film of SmSF (001) on GaP (100)
functional: r²SCAN+rVV10 with HSE06 band edges
remark: 4f levels left out
valence offset (film less substrate): -1.88 eV
conduction offset (film less substrate): -2.06 eV

Pnma LaLuO3(100) on Fd-3m MgAl2O4(110)
functional: r²SCAN+rVV10 with HSE06 band edges
valence offset (film less substrate): 0.53 eV
conduction offset (film less substrate): -0.18 eV

crystalline TaV gate on HfO2, with 2 interfacial O atoms per nm²
functional: r²SCAN
remark: a learned potential made the glass
work function of the parted electrode: 4.695 eV
unrelaxed work of separation: 3.596 J/m²

P4/mmm MnGa(101) on C2/c CaGa4O7(100)
functional: r²SCAN+rVV10
remark: this method failed a lab check: work of separation
work of separation: 1.68 J/m²